the rhombohedral Al5 Cu1 Ni2(11-20) surface in R3m (4.2 Å slab) was studied in r2SCAN, where its surface energy equals 1.47 J/m².